r²SCAN run on CoSi2 (cobalt disilicide) (Fm-3m, no. 225), Ga diffusion via vacancies, on Si's site, paired with a vacancy of Si (remark: not checked against measurements; a structure wasn't relaxed in its final electronic state; a saddle isn't fully relaxed; an upper bound; activation energies built on it missed their lab check) finished: 3D migration barrier = 1.61 eV, maximum saddle-point energy of the dopant-moving jumps, with the lowest dopant–vacancy pair as zero = 1.16 eV
RPBE on r²SCAN geometries run on ZrB2 (P6/mmm), Ge migration by the vacancy mechanism, on Zr's site, paired with a vacancy of Zr (remark: not checked against measurements; activation energies built on it missed their lab check) finished: in-plane migration barrier, (001) plane = 4.27 eV, upper bound on the 3D migration barrier = 8.02 eV, maximum saddle-point energy of the dopant-moving jumps, with the lowest dopant–vacancy pair as zero = 4.27 eV
r²SCAN run on diffusion of the pair of substitutional P and a vacancy on Ti sites along the (113) twin boundary in C54 TiSi2, with a the shortest axis and c the longest (remark: not checked against measurements; a lower path may exist) finished: migration energy barrier in the [1-10] direction = 3.62 eV
r²SCAN run on HfB2 (hafnium diboride) (P6/mmm, no. 191), Pt diffusion via vacancies, on Hf's site, paired with a vacancy of Hf (remark: not checked against measurements; an upper bound; activation energies built on it missed their lab check) finished: in-plane migration barrier, (001) plane = 4.85 eV, upper bound on the 3D migration barrier = 8.56 eV, maximum saddle-point energy of the dopant-moving jumps, with the lowest dopant–vacancy pair as zero = 1.04 eV
RPBE on r²SCAN geometries run on Mo3Si (trimolybdenum silicide) (Pm-3n, no. 223), Os diffusion via vacancies, on Mo's site, paired with a vacancy of Mo (remark: not checked against measurements; an upper bound; activation energies built on it missed their lab check) finished: 3D migration barrier = 2.77 eV, maximum saddle-point energy of the dopant-moving jumps, with the lowest dopant–vacancy pair as zero = 2.34 eV
RPBE on r²SCAN geometries run on Ta4N3 (tantalum nitride) (I4/mmm, no. 139), Fe_i diffusion, vacancy-ordered rock-salt structure (remark: not checked against measurements) finished: 3D migration barrier = 3.04 eV, formation energy of the highest transition state for Fe migration, referenced to bulk Fe = 6.59 eV
r²SCAN run on zircon (ZrSiO4), diffusion of O-site F via O vacancies, path: the lowest for long-range travel, charge +1 (remark: not checked against measurements) finished: migration energy ΔEm = 4.09 eV
RPBE on r²SCAN geometries run on intermetallic Ru2Al3 (I4/mmm, no. 139), Os diffusion via vacancies, on Ru's site, paired with a vacancy of Ru (remark: not checked against measurements; an upper bound; activation energies built on it missed their lab check) finished: in-plane migration barrier, (001) plane = 2.85 eV, upper bound on the 3D migration barrier = 6.70 eV, maximum saddle-point energy of the dopant-moving jumps, with the lowest dopant–vacancy pair as zero = 2.76 eV
r²SCAN run on MoC (molybdenum monocarbide) (P-6m2, no. 187), Mn_i diffusion (remark: not checked against measurements) finished: in-plane migration barrier, (001) plane = 1.68 eV, upper bound on the 3D migration barrier = 3.29 eV, formation energy of the highest transition state for Mn migration, referenced to bulk Mn = 7.77 eV
RPBE run on diffusion of the pair of substitutional P and a vacancy on Si sites in bulk MnP-type NiSi (remark: not checked against measurements) finished: activation barrier for migration = 1.38 eV
optB86b-vdW on r²SCAN geometries run on Ti2AlC (titanium aluminum carbide) (P6_3/mmc, no. 194), Fe diffusion via vacancies, on Al's site, paired with a vacancy of Al (remark: not checked against measurements; activation energies built on it missed their lab check) finished: in-plane migration barrier, (001) plane = 0.82 eV, maximum saddle-point energy of the dopant-moving jumps, with the lowest dopant–vacancy pair as zero = 0.39 eV
HSE06 run on c-boron arsenide, Ti_i diffusion, path: the lowest for long-range travel, charge +1 (remark: a change of spin could lower the barrier; not checked against measurements) finished: migration energy ΔEm = 3.42 eV, pressure derivative of the migration barrier, dE_m/dP = 6.3 Å^3, dE_m/dε for in-plane biaxial strain, (001) plane (ε > 0 in tension, min. over orientations) = -94 meV/%, rate of change of the diffusion barrier with equibiaxial tensile strain in the (001) plane, highest value over orientations = -71 meV/%, minimum strain derivative of the migration barrier over orientations, uniaxial stress along [110] (tensile strain positive) = -121 meV/%, maximum strain derivative of the migration barrier over orientations, uniaxial stress along [110] (tensile strain positive) = 52 meV/%
r²SCAN run on ScAl (Pm-3m), K migration by the vacancy mechanism, on Al's site, paired with a vacancy of Al (remark: not checked against measurements; the whole cell distorts, so it may depend on the cell's size; activation energies built on it missed their lab check) finished: 3D migration barrier = 2.87 eV, maximum saddle-point energy of the dopant-moving jumps, with the lowest dopant–vacancy pair as zero = 2.87 eV
RPBE on r²SCAN geometries run on TaN (tantalum mononitride) (P-62m, no. 189), Be_i diffusion (remark: not checked against measurements) finished: diffusion barrier along [001] = 0.95 eV, 3D migration barrier = 1.97 eV
r²SCAN run on Ta2N (P-31m), Zn migration by the vacancy mechanism, on Ta's site, paired with a vacancy of Ta (remark: not checked against measurements; activation energies built on it missed their lab check) finished: in-plane migration barrier, (001) plane = 3.58 eV, upper bound on the 3D migration barrier = 3.87 eV, maximum saddle-point energy of the dopant-moving jumps, with the lowest dopant–vacancy pair as zero = 0.41 eV
PBEsol run on diffusion of the pair of substitutional Cl and a vacancy on Sc sites along the Σ5 (210)[001] symmetric tilt grain boundary in L12 Al3Sc (remark: not checked against measurements; a path might leave an antisite behind; a lower path may exist) finished: migration energy barrier in the [001] direction = 1.97 eV
RPBE run on diffusion of the pair of substitutional S and a vacancy on Ni sites along the Σ9 (221)[1-10] symmetric tilt grain boundary in CsCl-type NiAl (remark: not checked against measurements; a path might leave an antisite behind; a lower path may exist) finished: migration energy barrier in the [1-10] direction = 1.82 eV, migration energy barrier in the [11-4] direction = 2.27 eV, lowest-direction migration energy relative to bulk = -0.66 eV, migration barrier in the easiest direction minus the bulk's, plus the segregation energy = -1.86 eV
RPBE run on diffusion of the pair of substitutional Mn and a vacancy on Si sites along the (114)[1-10] symmetric tilt grain boundary in C11b MoSi2 (remark: not checked against measurements; a path might leave an antisite behind) finished: migration energy barrier in the [22-1] direction = 4.89 eV, lowest-direction migration energy relative to bulk = 1.24 eV, migration barrier in the easiest direction minus the bulk's, plus the segregation energy = -2.39 eV
PBEsol on r²SCAN geometries run on RhAl (rhodium aluminide) (Pm-3m, no. 221), La diffusion via vacancies, on Rh's site, paired with a vacancy of Rh (remark: not checked against measurements; an upper bound; activation energies built on it missed their lab check) finished: 3D migration barrier = 3.33 eV, maximum saddle-point energy of the dopant-moving jumps, with the lowest dopant–vacancy pair as zero = 0.59 eV
RPBE on r²SCAN geometries run on Ni2Si (dinickel silicide) (Pnma, no. 62), Ca diffusion via vacancies, on Ni's site, paired with a vacancy of Ni, axes b < a < c (remark: not checked against measurements; an upper bound; activation energies built on it missed their lab check) finished: diffusion barrier along [100] = 1.49 eV, upper bound on the 3D migration barrier = 1.66 eV
PBEsol on r²SCAN geometries run on Ta2AlC (tantalum aluminum carbide) (P6_3/mmc, no. 194), Li diffusion via vacancies, on Al's site, paired with a vacancy of Al (remark: not checked against measurements; activation energies built on it missed their lab check) finished: in-plane migration barrier, (001) plane = 0.82 eV, maximum saddle-point energy of the dopant-moving jumps, with the lowest dopant–vacancy pair as zero = 0.82 eV
PBEsol on r²SCAN geometries run on NbB2 (niobium diboride) (P6/mmm, no. 191), Na diffusion via vacancies, on Nb's site, paired with a vacancy of Nb (remark: not checked against measurements; activation energies built on it missed their lab check) finished: in-plane migration barrier, (001) plane = 6.59 eV, upper bound on the 3D migration barrier = 9.01 eV, maximum saddle-point energy of the dopant-moving jumps, with the lowest dopant–vacancy pair as zero = 3.17 eV
r²SCAN run on Ta4N5 (I4/m), Ga migration by the interstitial mechanism (remark: not checked against measurements; a lower path may be missing) finished: diffusion barrier along [001] = 3.88 eV, upper bound on the 3D migration barrier = 4.55 eV, formation energy of the highest transition state for Ga migration, referenced to bulk Ga = 7.00 eV
optB86b-vdW on r²SCAN geometries run on ZrC (zirconium monocarbide) (Fm-3m, no. 225), Rh_i diffusion (remark: not checked against measurements) finished: 3D migration barrier = 1.45 eV, formation energy of the highest transition state for Rh migration, referenced to bulk Rh = 7.82 eV, ΔE (true interstitial − most stable form, on a host atom's site) = 0.95 eV, migration barrier for purely interstitial diffusion, without occupying a host lattice site = 0.50 eV
optB86b-vdW on r²SCAN geometries run on NiSi2 (nickel disilicide) (Fm-3m, no. 225), Ag diffusion via vacancies, on Si's site, paired with a vacancy of Si (remark: not checked against measurements; an upper bound; activation energies built on it missed their lab check) finished: 3D migration barrier = 1.11 eV, maximum saddle-point energy of the dopant-moving jumps, with the lowest dopant–vacancy pair as zero = 0.95 eV
PBEsol on r²SCAN geometries run on Mo2C (dimolybdenum carbide) (Pbcn, no. 60), Si diffusion via vacancies, on Mo's site, paired with a vacancy of Mo, axes a < c < b (remark: not checked against measurements; activation energies built on it missed their lab check) finished: diffusion barrier along [001] = 2.92 eV, upper bound on the 3D migration barrier = 2.94 eV, maximum saddle-point energy of the dopant-moving jumps, with the lowest dopant–vacancy pair as zero = 2.92 eV
r²SCAN run on zincblende gallium(III) phosphide, Ru_i diffusion, path: the lowest for long-range travel, charge 0 (remark: not checked against measurements) finished: migration energy ΔEm = 0.84 eV, pressure derivative of the migration barrier, dE_m/dP = 8.3 Å^3, dE_m/dε for in-plane biaxial strain, (001) plane (ε > 0 in tension, min. over orientations) = -55 meV/%, rate of change of the diffusion barrier with equibiaxial tensile strain in the (001) plane, highest value over orientations = -47 meV/%, minimum strain derivative of the migration barrier over orientations, uniaxial stress along [110] (tensile strain positive) = -44 meV/%, maximum strain derivative of the migration barrier over orientations, uniaxial stress along [110] (tensile strain positive) = -10 meV/%
RPBE on r²SCAN geometries run on TiSi (Pnma), Cr migration by the interstitial mechanism, axes b < c < a (remark: not checked against measurements) finished: diffusion barrier along [010] = 0.85 eV, 3D migration barrier = 1.27 eV, formation energy of the highest transition state for Cr migration, referenced to bulk Cr = 4.66 eV
RPBE on r²SCAN geometries run on Ti2AlN (titanium aluminum nitride) (P6_3/mmc, no. 194), K diffusion via vacancies, on Al's site, paired with a vacancy of Al (remark: not checked against measurements; activation energies built on it missed their lab check) finished: in-plane migration barrier, (001) plane = 1.01 eV, maximum saddle-point energy of the dopant-moving jumps, with the lowest dopant–vacancy pair as zero = 1.01 eV
r²SCAN run on adsorbed atomic W on Si/W-terminated WSi2(103) (C11b phase), ideal cut (remark: this method missed its lab check on pure metals' adatoms; its lowest form is W on Si's site plus Si adatom; a lower path may exist; may not be converged with the cell's size; this ideal face wouldn't be stable in equilibrium) finished: activation energy for migration across [010] = 1.73 eV, ΔEf + ΔEm for diffusive transport perpendicular to [010], stoichiometric crystal at 300 °C = 3.53 eV, relative saddle energy (path ⊥ [010], unreconstructed defect taken as zero) = 1.36 eV
optB86b-vdW on r²SCAN geometries run on Ag (elemental silver) (Fm-3m, no. 225), Sc diffusion via vacancies, on Ag's site, paired with a vacancy of Ag (remark: not checked against measurements) finished: 3D migration barrier = 0.64 eV, maximum saddle-point energy of the dopant-moving jumps, with the lowest dopant–vacancy pair as zero = 0.64 eV, vacancy–solute binding energy, positive for attraction = -0.01 eV
PBEsol run on diffusion of the pair of substitutional S and a vacancy on Ru sites along the Σ9 (221)[1-10] symmetric tilt grain boundary in CsCl-type RuAl (remark: not checked against measurements; a path might leave an antisite behind) finished: migration energy barrier in the [1-10] direction = 1.79 eV, migration energy barrier in the [11-4] direction = 3.06 eV